Computed values

With LAK on r²SCAN geometries, we obtain for an In atom (bonded to 5 O; 3.68 Å from the defect) at an O vacancy (charge 0; the missing O was bonded to 1 Ga and 2 Zn; nearest metals Ga at 1.6 Å, Zn at 1.7 Å, Zn at 2.1 Å, Zn at 2.9 Å and Ga at 3.0 Å) in low-density a-InGaZnO₄ model with ρ = 5.24 g·cm⁻³ (remark: such values missed their lab check, which had only other elements; a learned potential made the glass; includes a lasting rearrangement of the glass) a C_Q (e²qQ/h) of ¹¹⁵In of 98 MHz.